Simulation summary

* AlMo$_3$ [Pm-3n], freestanding (100) thin film (t = 1.42 nm), 11 atomic layers thick, two Al/Mo-terminated surfaces, T = 300 K, current parallel to the more resistive in-plane <100> axis, atomic-sphere projection: r2SCAN fraction of the ballistic conductance carried by layer 1 from the top (Al/Mo) 17.0 %, G$_{layer}$/G$_{total}$ (ballistic, layer 2 from the top, Mo) 9.7 %, fraction of the ballistic conductance carried by layer 3 from the top (Al/Mo) 11.3 %, G$_{layer}$/G$_{total}$ (ballistic, layer 4 from the top, Mo) 4.6 %, fraction of the ballistic conductance carried by layer 5 from the top (Al/Mo) 7.3 %, G$_{layer}$/G$_{total}$ (ballistic, layer 6 from the top, Mo) 4.1 %